Compound  Space group  measured  Theory  Remark  Result
SrPd2Al3 intermetallic  P6/mmm  -  r²SCAN  -  D_calc 5.601 g cm⁻³; average nearest-neighbor distance ⟨dNN⟩ 2.741 angstrom; cell parameter a 5.577 angstrom; unit cell dimension c 4.198 angstrom; mean distance d_avg of the 6 nearest atoms from the Pd site 2.645 angstrom
BaMgSi3  I-4m2  -  r²SCAN  -  D_calc 3.633 g cm⁻³; average nearest-neighbor distance ⟨dNN⟩ 2.812 angstrom; cell parameter a 4.466 angstrom; unit cell dimension c 11.27 angstrom; average first-shell bond length around the Si site 2.670 angstrom
HfPd5 intermetallic  Cmmm  -  r²SCAN  -  D_calc 12.64 g cm⁻³; average nearest-neighbor distance ⟨dNN⟩ 2.774 angstrom; cell parameter a 3.996 angstrom; lattice constant b 11.71 angstrom; unit cell dimension c 3.992 angstrom; mean distance d_avg of the 12 nearest atoms from the Hf site 2.793 angstrom
MnGa2S3O  P1  -  HSE  -  D_calc 3.640 g cm⁻³; average nearest-neighbor distance ⟨dNN⟩ 2.069 angstrom; cell parameter a 5.241 angstrom; lattice constant b 5.457 angstrom; unit cell dimension c 6.087 angstrom; average distance d_avg from S to the 3 nearest atoms 2.342 angstrom
In2Sb2SeSTe4  P2/m  -  r2SCAN+D3(BJ)  -  D_calc 6.169 g cm⁻³; average nearest-neighbor distance ⟨dNN⟩ 2.898 angstrom; cell parameter a 7.184 angstrom; lattice constant b 4.138 angstrom; unit cell dimension c 10.19 angstrom; conventional unit cell angle β 103.5 degrees
InGa2BN4  R3m  -  r²SCAN  -  D_calc 6.046 g cm⁻³; average nearest-neighbor distance ⟨dNN⟩ 1.820 angstrom; cell parameter a 3.136 angstrom; unit cell dimension c 31.06 angstrom; mean distance d_avg of the 4 nearest atoms from the B site 1.785 angstrom
manganese metagermanate  Pmma  MnGeO3 (orthopyroxene, Pbca): density = 4.777 g/cm³ (calculated from lattice constants, X-ray diffraction)  r2SCAN+rVV10  not the ground state  D_calc 4.822 g cm⁻³; average nearest-neighbor distance ⟨dNN⟩ 1.817 angstrom; lattice constant b 3.051 angstrom; mean distance d_avg of the 4 nearest atoms from the Mn site 2.044 angstrom
AuCuZnAl intermetallic  F-43m  -  r²SCAN  -  D_calc 10.24 g cm⁻³; average nearest-neighbor distance ⟨dNN⟩ 2.648 angstrom; cell parameter a 6.116 angstrom; mean distance d_avg of the 8 nearest atoms from the Au site 2.648 angstrom